DFT results

| crystal | space group | system | method | remark | result |
|---|---|---|---|---|---|
| overlayer of NH2 on Si-terminated CoSi2(111) | - | periodic surface cell of 1.12 square nanometres | rev-vdW-DF2 | the surface itself rearranges | work function for an areal density of 9.9 adsorbates per nm² 3.18 eV; average QTAIM (Bader) charge per adsorbate at 9.9 nm⁻² -0.73 e; work function for an areal density of 11.7 adsorbates per nm² 3.07 eV; average QTAIM (Bader) charge per adsorbate at 11.7 nm⁻² -0.73 e; work function for an areal density of 12.6 adsorbates per nm² 2.96 eV; average QTAIM (Bader) charge per adsorbate at 12.6 nm⁻² -0.72 e |
| N(CH3)3 overlayer on CoAl(110) with both Al and Co exposed | - | periodic surface cell of 0.91 square nanometres | rev-vdW-DF2 | - | work function for an areal density of 1.1 adsorbates per nm² 3.80 eV; average QTAIM (Bader) charge per adsorbate at 1.1 nm⁻² -0.10 e; work function for an areal density of 2.2 adsorbates per nm² 3.15 eV; average QTAIM (Bader) charge per adsorbate at 2.2 nm⁻² -0.06 e |
| Co | Fm-3m, No. 225 | free-standing 1.73 nm thick (100) film, 10 monolayers | r2SCAN on rescaled PBEsol geometries | this method missed its lab check on elements' work functions | workfunction ϕ 4.34 eV |
| bare W(110) | - | full inhibitor layer of 3-hexyne (bound by hexyne → C6H9* + ½ H2), 1.48 nm² cell, 3.4 molecules per nm² | r2SCAN+rVV10 | - | electronic work function (eWF) 3.53 eV |
| TiN(111), with a full layer of O in the places of the next N, after adsorbing 3.2 F per nm² | - | in-plane supercell area: 0.93 nm2 | RPBE//r2SCAN+rVV10 | a rebuilt layer, which a real surface needn't reach | vacuum level relative to the Fermi level 5.67 eV; Φ(modified) − Φ(unmodified) 0.30 eV |
| Ru | P63/mmc | free-standing 0.7 nm thick (10-10) film, 6 atomic layers, both faces Ru-terminated and cut 0.78 Å above the next layer, with 8.7 Cl atoms/nm² adsorbed in an ordered layer on the top face | PBEsol on rescaled r2SCAN geometries | this method missed its lab check on elements' work functions | electron work function W, mean of the top and bottom sides 5.01 eV |
| atomic chlorine adsorbed as a layer on Pt(111) | - | periodic surface cell of 1.29 square nanometres | rev-vdW-DF2 | - | work function for an areal density of 10.1 adsorbates per nm² 6.40 eV; average QTAIM (Bader) charge per adsorbate at 10.1 nm⁻² -0.24 e; work function for an areal density of 10.9 adsorbates per nm² 6.11 eV; average QTAIM (Bader) charge per adsorbate at 10.9 nm⁻² -0.21 e; work function for an areal density of 14.8 adsorbates per nm² 5.45 eV; average QTAIM (Bader) charge per adsorbate at 14.8 nm⁻² -0.14 e |
| Al-terminated NiAl(100) with an adlayer of N atoms | - | periodic surface cell of 1.0 square nanometres | rev-vdW-DF2 | lies above a mixture of thinner and denser layers in rev-vdW-DF2 | work function for an areal density of 6.0 adsorbates per nm² 3.66 eV; average QTAIM (Bader) charge per adsorbate at 6.0 nm⁻² -2.29 e; work function for an areal density of 8.0 adsorbates per nm² 3.64 eV; average QTAIM (Bader) charge per adsorbate at 8.0 nm⁻² -2.27 e; work function for an areal density of 10.0 adsorbates per nm² 3.73 eV; average QTAIM (Bader) charge per adsorbate at 10.0 nm⁻² -2.23 e |
| an adlayer of CN on Ir(111) | - | 1.03 nm² cell | rev-vdW-DF2 | - | work function for an areal density of 15.5 adsorbates per nm² 9.54 eV; average QTAIM (Bader) charge per adsorbate at 15.5 nm⁻² -0.17 e |
| CoSi | P213, No. 198 | free-standing 1.27 nm thick (111) film, Co-terminated upper face with the next Si layer 0.71 Å below the cut, dissimilar lower face, 20 atomic layers | RPBE on rescaled r2SCAN geometries | this method missed its lab check on elements' work functions | electron work function W, mean of the top and bottom sides 4.70 eV |
| pseudomorphic rhodium on zirconium (0001) | - | 3 monolayers | r2SCAN+rVV10 | the slab's magnetism may be an artefact | vacuum level relative to the Fermi level 4.44 eV; d_min(first layer–Zr_sub) 2.60 angstrom; top-layer spin magnetic moment per atom (Hirshfeld, absolute value) 1.49 μB; d-band center of the top layer relative to the Fermi level -1.67 eV |
| RuAl | Pm-3m, No. 221 | free-standing 0.57 nm diameter [111] nanowire, modeled as a periodic Al5Ru5 cell of 10 atoms | RPBE on rescaled r2SCAN geometries | this method missed its lab check on elements' work functions | workfunction ϕ 4.28 eV |
| individual Cu atom on a free-standing 1H-TaS2 membrane with a single-atom Ta vacancy | - | relaxed adsorbed position, 47 atoms per periodic cell of the sheet | rev-vdW-DF2 | - | vacuum level on the atom's side minus Fermi level 5.95 eV |
| adlayer of C6H6 on Si-terminated TiSi2(111) in the C54 phase | - | periodic surface cell of 1.36 square nanometres | rev-vdW-DF2 | the surface itself rearranges; a forced packing, past saturation | work function for an areal density of 4.4 adsorbates per nm² 3.56 eV; average QTAIM (Bader) charge per adsorbate at 4.4 nm⁻² -1.27 e |
| Ni(111) slab, initially bare, with H surface coverage of 6.4 atoms per square nanometre | - | in-plane supercell area: 0.62 nm2 | r2SCAN+rVV10 | this method missed its lab check on level shifts | vacuum level relative to the Fermi level 5.07 eV; Φ(modified) − Φ(unmodified) 0.12 eV |
| Ni2Si | Pnma | free-standing 0.49 nm thick (100) film, 12 atomic layers, both faces Ni-terminated and cut 0.63 Å above the next Ni layer | PBEsol on rescaled r2SCAN geometries | this method missed its lab check on elements' work functions | workfunction ϕ 4.88 eV |
| Cu(110) slab, initially bare, with Br surface coverage of 1.4 atoms per square nanometre | - | in-plane supercell area: 0.72 nm2 | rev-vdW-DF2//r2SCAN+rVV10 | r2SCAN+rVV10 missed its lab check on level shifts | vacuum level relative to the Fermi level 5.09 eV; Φ(modified) − Φ(unmodified) 0.37 eV |
| Hf/N-terminated HfN(100) with an adlayer of H atoms | - | periodic surface cell of 1.03 square nanometres | rev-vdW-DF2 | the program warned about an electronic state | work function for an areal density of 11.7 adsorbates per nm² 4.95 eV; average QTAIM (Bader) charge per adsorbate at 11.7 nm⁻² -0.50 e; work function for an areal density of 13.6 adsorbates per nm² 5.32 eV; average QTAIM (Bader) charge per adsorbate at 13.6 nm⁻² -0.48 e; work function for an areal density of 15.6 adsorbates per nm² 5.73 eV; average QTAIM (Bader) charge per adsorbate at 15.6 nm⁻² -0.47 e |
| pseudomorphic silver on zirconium (0001) | - | 2 monolayers | r2SCAN+rVV10 | the slab's magnetism may be an artefact | vacuum level relative to the Fermi level 4.27 eV; d_min(first layer–Zr_sub) 2.98 angstrom; top-layer spin magnetic moment per atom (Hirshfeld, absolute value) 0.00 μB; d-band center of the top layer relative to the Fermi level -4.07 eV |
| ZrN | Fm-3m, No. 225 | free-standing 0.92 nm thick (100) film, 4 monolayers | r²SCAN | this method missed its lab check on elements' work functions | workfunction ϕ 1.96 eV |
| CN adsorbate layer on the Al-terminated (110) surface of γ-TiAl | - | periodic surface cell of 1.37 square nanometres | rev-vdW-DF2 | the surface itself rearranges; at best metastable in rev-vdW-DF2; may be far too high, as forms that rebuild the surface were set aside | work function for an areal density of 14.6 adsorbates per nm² 6.35 eV; average QTAIM (Bader) charge per adsorbate at 14.6 nm⁻² -1.94 e |
| Pd2Si | P-62m | free-standing 0.47 nm diameter [2-1-10] nanowire, 8 atoms per repeat, as Pd5Si3 | PBEsol on rescaled r2SCAN geometries | this method missed its lab check on elements' work functions; partly reconstructed from the ideal cut | workfunction ϕ 4.20 eV |
| MoSi2 | I4/mmm | free-standing 1.28 nm diameter [001] nanowire, 75 atoms per repeat, as Mo25Si50 | r²SCAN | this method missed its lab check on elements' work functions; magnetic here, unlike the bulk, perhaps spuriously | workfunction ϕ 4.28 eV |
| Al | Fm-3m | free-standing 3.91 nm thick (111) film, 17 atomic layers | r²SCAN | this method missed its lab check on elements' work functions | workfunction ϕ 4.10 eV |
| adlayer of MoCp on Si-terminated Mo3Si(110) | - | periodic surface cell of 1.35 square nanometres | rev-vdW-DF2 | a forced packing, past saturation | work function for an areal density of 5.2 adsorbates per nm² 4.26 eV; average QTAIM (Bader) charge per adsorbate at 5.2 nm⁻² 0.09 e |
| pseudomorphic nickel on copper (110) | - | 1 ML | r2SCAN+rVV10 | - | vacuum level relative to the Fermi level 4.53 eV; d_min(first layer–Cu_sub) 2.41 angstrom; Bader charge per atom in the first layer 0.00 e; top-layer spin magnetic moment per atom (Hirshfeld, absolute value) 0.79 μB; d-band center of the top layer relative to the Fermi level -1.49 eV |
| NO adsorbate layer on the Si termination of TiSi(210) (axis convention b < c < a) | - | periodic surface cell of 0.97 square nanometres | rev-vdW-DF2 | the surface itself rearranges; a forced packing, past saturation | work function for an areal density of 13.3 adsorbates per nm² 5.75 eV; average QTAIM (Bader) charge per adsorbate at 13.3 nm⁻² -1.03 e |
| overlayer of OH on Si-terminated NbSi2(10-12) | - | periodic surface cell of 1.53 square nanometres | rev-vdW-DF2 | the surface itself rearranges | work function for an areal density of 13.7 adsorbates per nm² 3.89 eV; average QTAIM (Bader) charge per adsorbate at 13.7 nm⁻² -0.80 e |
| pseudomorphic Zr on bare TaC(100) | - | 2 monolayers | r2SCAN+rVV10 | - | vacuum level relative to the Fermi level 4.06 eV; d_min(first layer–C_sub) 2.32 angstrom; top-layer spin magnetic moment per atom (Hirshfeld, absolute value) 0.62 μB; d-band center of the top layer relative to the Fermi level 1.52 eV |
| pseudomorphic Ni film on fcc Co(100) | - | 2 monolayers | r2SCAN+rVV10 | - | vacuum level relative to the Fermi level 5.04 eV; d_min(first layer–Co_sub) 2.48 angstrom; Bader charge per atom in the first layer -0.06 e; top-layer spin magnetic moment per atom (Hirshfeld, absolute value) 0.76 μB; d-band center of the top layer relative to the Fermi level -1.61 eV |
| Si-terminated TaSi2(10-12) with an adlayer of H atoms | - | periodic surface cell of 1.53 square nanometres | rev-vdW-DF2 | the surface itself rearranges | work function for an areal density of 15.7 adsorbates per nm² 4.63 eV; average QTAIM (Bader) charge per adsorbate at 15.7 nm⁻² -0.56 e; work function for an areal density of 17.7 adsorbates per nm² 4.69 eV; average QTAIM (Bader) charge per adsorbate at 17.7 nm⁻² -0.57 e; work function for an areal density of 21.6 adsorbates per nm² 4.69 eV; average QTAIM (Bader) charge per adsorbate at 21.6 nm⁻² -0.58 e |
| overlayer of SiCl on Si-terminated NiSi2(111) | - | periodic surface cell of 1.15 square nanometres | rev-vdW-DF2 | - | work function for an areal density of 10.4 adsorbates per nm² 5.71 eV; average QTAIM (Bader) charge per adsorbate at 10.4 nm⁻² 0.05 e |